First-principles data

Formula & Space group & System & Method & Remark & Result \\
\hline
Hf6PtP2 & P-62m & - & DFT-r2SCAN & - & formation energy -0.93 eV per atom \\
Al$_3$CoRh$_2$ & P4/mmm, tetragonal & - & DFT-HSE06 & - & density of states within about 0.2 eV of the Fermi level 0.212 states/eV per atom; spin polarisation near the Fermi level 38.69 %; largest spin moment on one atom 1.254 μB \\
B20 NiSi & P213 & Ru substituting for Si, 1 in 16 & DFT-r2SCAN & - & lattice constant a 4.485 Å; mean distance from the doped site to its 7 nearest neighbours 2.519 Å; change in volume per atom 1.394 % \\
Bi$_2$Br$_2$MgMnS$_4$ & C2/m, monoclinic & - & B3PW91 & not the ground state & computed widest gap near the Fermi level 2.631 eV; computed gap between filled and empty levels 2.631 eV; largest spin moment on one atom 4.487 μB \\